First-principles data

Nb5Mo4Co (space group P4/mmm); HSE06 (remark: doubtful: it includes the strain energy of another functional's geometry); formation energy per atom: 0.0 eV per atom
S$_{2}$Ta$_{3}$ (space group I4/mmm), neutral interstitial carbon atom (C$_{i}$), simulation box of 25 atoms; r2SCAN; mean density of states in a window of roughly ±0.4 eV centred on E$_{F}$: 0.427 states/eV per atom
HgTe$_{2}$Zn (space group P1), neutral zinc self-interstitial (Zn$_{i}$), simulation box of 24 atoms; r2SCAN; largest displacement of a host atom: 3.416 Å
Br$_{2}$IK(11-20) slab (space group R-3m), film 7.9 angstroms in thickness; N12; CBM depth below vacuum: 3.6 eV
AlNbTiW(110) slab (space group F-43m), film 4.5 angstroms in thickness; LDA; mean density of states in a window of roughly ±0.2 eV centred on E$_{F}$: 1.131 states/eV per atom
1T-PtTe$_{2}$, gallium dopant on a platinum site (Ga$_{Pt}$), 1 in every 9 substituted; r2SCAN; ΔE$_{sub}$: 0.8 eV
MnTa$_{2}$W(001) slab (space group Pmma), film 8.8 angstroms in thickness; LDA (remark: doubtful: it includes the strain energy of another functional's geometry); surface energy γ: 3.3 J/m^2
InLiO$_{7}$P$_{2}$ (space group P2$_{1}$), neutral lithium self-interstitial (Li$_{i}$), simulation box of 44 atoms; HSE06; largest displacement of a host atom: 0.613 Å
TiWMo2Si8 (space group P4/mmm), Ag substituting for Mo, 1 in 8; r2SCAN; cell parameter a: 3.215 Å; c lattice constant: 15.85 Å; mean distance between the dopant and its 10 nearest neighbours: 2.714 Å; lattice volume change on a per-atom basis: 0.984 %
AlGaInP$_{3}$ (space group Pm), antimony dopant on a gallium site (Sb$_{Ga}$) (site 1 of 2), 1 in every 4 substituted; HSE06 (remark: doubtful: it includes the strain energy of another functional's geometry); ΔE$_{sub}$: 3.0 eV
Al$_{2}$RhRu$_{2}$Ta (space group P4mm), neutral vacant aluminum site (Va$_{Al}$) (next to 5 Al, 4 Rh, 4 Ru and 1 Ta), simulation box of 48 atoms; r2SCAN; mean density of states in a window of roughly ±0.4 eV centred on E$_{F}$: 0.574 states/eV per atom
FePt$_{2}$(001) slab (space group I4$_{1}$/amd), film 23.0 angstroms in thickness; r2SCAN; net spin moment: 1.4 μB/atom